## Sc2SbO (Pmmn)
r2SCAN results
density: 5.24 g/cm³
energy above competing phases: 45 meV/atom
cohesive energy: 5.53 eV/atom
states at Fermi level: 0.40 per eV per atom

## BaTaSe3 (P63/mmc)
r2SCAN results
volume: 26.7 Å³/atom